{"compound": "TaTi2O6", "space_group": "P4_2/mnm, No. 136", "method": "mTASK", "maximum local spin moment [μ_B]": 0.451}
{"compound": "CsReCl6", "system": "film, in (11-20) orientation,, ~14 Å thick, indexed on the ordered crystal's axes, outermost Cl replaced by I", "method": "r2SCAN meta-GGA", "maximum local spin moment [μ_B]": 1.450}